DFT results

Formula & Symmetry & Case & Method & Mean distance to the nearest neighbour [Å] & Distance between the film's outermost nuclei [Å] & Shortest distance between two atoms [Å] \\
\hline
tetragonal NbNi & P4/mmm & (110) face, 3.8 Å film & r2SCAN meta-GGA & 2.433 & 1.892 & 2.360 \\
rhombohedral B$_4$PAs$_2$Sb & R3m & (11$\bar{2}$0) face, 3.4 Å film & r2SCAN meta-GGA & 1.952 & 2.534 & 1.842 \\
orthorhombic GdTiO$_3$ & - & (100) face, 5.6 Å film & DFT (PBEsol) & 1.965 & 4.657 & 1.833 \\
tetragonal Ti$_4$N$_3$ & I4/mmm & (100) face, 6.3 Å film & r2SCAN meta-GGA & 2.036 & 4.442 & 1.969 \\